Calculated properties

compound	space group	system	theory	remark	result
zinc-blende AlSb	-	In substitutional on Al, charge state q = 0	HSE06 (partly with r2SCAN force constants) + T-matrix and Boltzmann transport	the same calculation in r2SCAN missed its lab check	defect concentration for a 10% reduction in lattice thermal conductivity at 300 K 5.8e+18 cm⁻³; defect concentration for a 50% reduction in lattice thermal conductivity at 300 K 9.7e+19 cm⁻³
β-Ga2O3	-	As substitutional on Ga, charge-neutral defects at octahedral gallium sites, mean over crystal directions	r2SCAN + T-matrix and Boltzmann transport	this method missed its lab check	defect concentration for a 10% reduction in lattice thermal conductivity at 300 K 8.3e+19 cm⁻³
bixbyite In2O3	Ia-3, #206	Ca substitutional on In, In site with C2 symmetry, charge state -1, free-carrier scattering neglected	PBEsol (partly with r2SCAN force constants) + T-matrix and Boltzmann transport	the same calculation in r2SCAN missed its lab check on dopants that give free carriers; the defect's scattering is probably a little low	defect concentration for a 10% reduction in lattice thermal conductivity at 300 K 2.7e+20 cm⁻³
zinc-blende SiC	-	In substitutional on C, q = +2, 3 unpaired spins, without phonon-carrier scattering	PBEsol (partly with r2SCAN force constants) + T-matrix and Boltzmann transport	the same calculation in r2SCAN missed its lab check on dopants that give free carriers; the defect's scattering is probably a little low; leaves out scattering by the defect's spin or reorientation; may not be converged in the phonon mesh; from a small supercell, whose images affect the defect strongly	defect concentration for a 10% reduction in lattice thermal conductivity at 300 K 3.4e+18 cm⁻³; defect concentration for a 50% reduction in lattice thermal conductivity at 300 K 4.5e+19 cm⁻³
zinc-blende InP	F-43m, #216	W substitutional on In, q = +1, 2 unpaired spins, without phonon-carrier scattering	r2SCAN + T-matrix and Boltzmann transport	this method missed its lab check on dopants that give free carriers; the defect's scattering is probably a little low; leaves out scattering by the defect's spin or reorientation	defect concentration for a 10% reduction in lattice thermal conductivity at 300 K 9.5e+18 cm⁻³; defect concentration for a 50% reduction in lattice thermal conductivity at 300 K 1.3e+20 cm⁻³
3C-GaP	-	H interstitial, q = -1, no scattering by free electrons or holes	r2SCAN + T-matrix and Boltzmann transport	this method missed its lab check on dopants that give free carriers; the defect's scattering is probably a little low; may not be converged in the phonon mesh	defect concentration for a 10% reduction in lattice thermal conductivity at 300 K 1e+18 cm⁻³; defect concentration for a 50% reduction in lattice thermal conductivity at 300 K 3.4e+19 cm⁻³
rutile GeO2	-	N substitutional on O, direction-averaged, defect charge -1, carrier-phonon scattering not included	PBEsol (partly with r2SCAN force constants) + T-matrix and Boltzmann transport	the same calculation in r2SCAN missed its lab check on dopants that give free carriers; the defect's scattering is probably a little low	defect concentration for a 10% reduction in lattice thermal conductivity at 300 K 2.7e+20 cm⁻³
diamond (C)	-	Ga on a lattice site, q = -1, no scattering by free electrons or holes	HSE06 (partly with r2SCAN force constants) + T-matrix and Boltzmann transport	the same calculation in r2SCAN missed its lab check on dopants that give free carriers	defect concentration for a 10% reduction in lattice thermal conductivity at 300 K 1.3e+18 cm⁻³; defect concentration for a 50% reduction in lattice thermal conductivity at 300 K 2.1e+19 cm⁻³